Computed values

## K1 O2 Rb1 S1 Sn2 in C2/m, #12
HSE06 hybrid DFT results
remark: doubtful: the cell and its end members may not have kept one structure
enthalpy of mixing ΔH_mix from the R-3m end members KRbSn2O3 and KRbSn2S3: 11.87 meV/atom